First-principles data

crystal, case, functional, remark, NQCC C_Q for ¹⁷O [MHz], EFG asymmetry parameter η
amorphous InGaZnO4 cooled from the melt at 270 K/ps, "O atom (bonded to 2 In, 1 Ga and 1 Zn; 3.29 Å from the defect) at interstitial H (charge -1; as a hydroxyl; nearest metals Zn at 2.5 Å, In at 2.7 Å, Ga at 2.9 Å, In at 3.0 Å and In at 3.0 Å)", r²SCAN, "such values missed their lab check; a learned potential made the glass; it may ionize in a larger cell; metals trap two of the electrons, and in HSE06 such forms are almost never as stable as charge +1", -2.55, 0.32